## GeSe2 in the amorphous state, reaction Ge-Se + H2 → Ge-H + H-Se of one molecule with one Ge-Se bond, at one 2.53 Å bond picked for a low transition state, with the attacked Ge bonded to 3 Se, and the leaving Se to 2 Ge at an angle of 89° to the bond, before the molecule comes
r²SCAN+rVV10 results
remark: a learned potential made the glass
Bader charge of the attacked Ge: 0.70 e
Bader charge of the leaving Se: -0.55 e